Computed values

Calculations on a Ga atom (bonded to 4 O at 1.84 to 1.88 Å) in amorphous InGaZnO<sub>4</sub> (undefected host, quenched structure no. 5) with HSE06 on r2SCAN geometries (remark: such values missed their lab check; a learned potential made the glass) yield a gallium-71 quadrupolar coupling C_Q of 9.3 MHz.